DFT results

r2SCAN+rVV10 gives In2ZrF6 (space group P-3m1, no. 164) a lattice constant a of 6.101 Å and a lattice constant c of 4.894 Å.